According to rVV10, GaAl2Te3 (C2/m) has a lowest Γ-point phonon frequency excluding acoustic modes (imaginary reported as negative) of 41.31 cm⁻¹.
According to r2SCAN+rVV10, the (101) face of Co3Ti2Sc (P4/mmm) (11.3 Å film) (remark: doubtful) has a magnetic moment of 0.35 μ_B/atom.
According to BEEF-vdW, ScBiS2 (C2/c) has a density of states N(E) averaged over approximately E_F ± 0.4 eV of 0.139 states/eV per atom.
According to HSE06, Au2Mg4Ca (P42/mnm) (remark: doubtful: it includes the strain energy of another functional's geometry) has a ΔE_f of -0.49 eV atom⁻¹.
According to AM05, vanadium replacing Mo in MoNb3 (Fm-3m) (1 in 8) has a density of states N(E) averaged over approximately E_F ± 0.4 eV of 1.160 states/eV per atom.
At the r2SCAN+D3(BJ) level, neutral interstitial Y (Y_i) in Y4AsSe3 (Pm-3m) (32-atom cell, from the pure elements) shows a formation enthalpy of 6.21 eV.
At the optPBE-vdW level, the (100) surface of Ni7GaP2 (I4/mmm) (5.4 Å film) (remark: doubtful: it includes the strain energy of another functional's geometry) shows a surface energy γ of 1.71 J/m2.
At the BLYP level, the (110) face of HfInAgS3 (Cmcm) (3.5 Å film) shows an electron affinity χ of 4.29 eV.
According to r2SCAN, the (10-10) face of Cd3SSeTe (P63mc) (3.8 Å film) has an electron affinity χ of 3.60 eV.
At the HSE06 level, the (110) face of InV2 (I4/mmm) (6.7 Å film) shows a work function φ of 4.52 eV.
At the r2SCAN level, neutral interstitial N (N_i) in ZrHf3N2 (P-3m1) (36-atom cell) shows a density of states N(E) averaged over approximately E_F ± 0.4 eV of 0.508 states/eV per atom.
According to r2SCAN, the (11-20) face of InCdSbS (R3m) (4.4 Å film) has a computed minimum direct energy gap of 2.265 eV.
At the r2SCAN level, the (11-20) face of AlCo3 (P-6m2) (5.1 Å film) shows a density of states N(E) averaged over approximately E_F ± 0.2 eV of 0.773 states/eV per atom, a spin polarisation of the electronic states near the Fermi level of -53.79 % and a highest spin moment of any atom of 2.030 Bohr magnetons.
According to PET-OMat-S (machine-learned potential), WNb4Si3 (I4/mcm) has a K_0 of 197 GPa.
At the PBEsol level, the (11-20) face of GaCuNiLa (R3m) (10.5 Å film) shows a surface energy γ of 1.36 J/m2.
According to r2SCAN+rVV10, GaIn3Se4 (Cm) has a computed minimum direct energy gap of 0.853 eV.
According to LDA, SnSiO4 (P63mc) (remark: doubtful: it includes the strain energy of another functional's geometry) has a SiO2–SnO2 mixing energy (P63/mmc endmembers as reference) of 16.73 meV per atom.
According to PBEsol, the (11-20) face of Co2Rh3Ru3 (R-3m) (6.6 Å film) has a magnetic moment of 0.47 μ_B/atom.
According to PBEsol, the (0001) face of Ga2Au2Sb (P63/mmc) (6.4 Å film) has a surface energy γ of 0.73 J/m2.
At the r2SCAN level, Ge replacing In (GeIn) in Al4InTe7 (Pmn21) (1 in 4) shows a length of lattice vector a of 17.14 Å, a b-axis lattice constant of 7.086 Å, a c-axis length of 6.952 Å, an average distance from the dopant site to its 7 nearest neighbors of 3.589 Å and a relative change in mean atomic volume of -0.704 %.
According to SG4, the (010) face of BaCs2I4 (C2/m) (12.7 Å film) (remark: doubtful: it includes the strain energy of another functional's geometry) has a surface energy γ of 0.18 J/m2.
At the r2SCAN+rVV10 level, a sheet of GaGeSe (R-3m) (2 layers) shows an electron affinity χ of 4.33 eV.
According to PBEsol, WNi2Fe (P4/mmm) has a volume per atom of 11.4 Å^3/atom.
According to MACE-MPA-0 (machine-learned potential), Mn4PSb2As (Pm) has a Mn4PAs3–Mn4PSb3 mixing energy (Pm endmembers as reference) of 65.55 meV per atom.
At the r2SCAN+rVV10 level, Cu replacing Co (CuCo) (next to 1 Fe, 4 Sb and 3 Sc) in Co2FeScSb2 (Pmn21) (1 in 8) shows a density of states N(E) averaged over approximately E_F ± 0.4 eV of 0.390 states/eV per atom, a spin polarisation of the electronic states near the Fermi level of 47.64 %, a cell spin magnetic moment of 14.01 Bohr magnetons and a highest spin moment of any atom of 3.205 Bohr magnetons.
According to r2SCAN+rVV10+SOC, La replacing Ba (LaBa) in Al4Ga3AuBa2 (P-4m2) (1 in 8) has a density of states N(E) averaged over approximately E_F ± 0.4 eV of 0.314 states/eV per atom.
According to mBEEF, the (10-10) face of InCu2Mg (P63/mmc) (11.3 Å film) (remark: doubtful) has a density of states N(E) averaged over approximately E_F ± 0.2 eV of 0.373 states/eV per atom.
According to r2SCAN+D3(BJ), Hf4CuZn3 (P4/mmm) has a volume per atom of 17.1 Å^3/atom.
According to HSE06, RbIrTe2 (R-3m) has an electron effective mass of 0.24 m_0.
According to r2SCAN, a neutral Si vacancy defect (VSi) in CoZr2Si (Pmc21) (32-atom cell) has a mean outward displacement of first-shell atoms from the defect site of -0.029 Å and a greatest distance moved by any host atom of 0.187 Å.
At the LDA level, PdCo3 (I4/mmm) shows a density of states N(E) averaged over approximately E_F ± 0.4 eV of 1.206 states/eV per atom, a spin polarisation of the electronic states near the Fermi level of -65.53 % and a highest spin moment of any atom of 1.699 Bohr magnetons.
According to r2SCAN, Na replacing Ge (NaGe) in chalcopyrite zinc germanium arsenide (25% Na) has a computed energy gap between occupied and unoccupied states of 0.000 eV.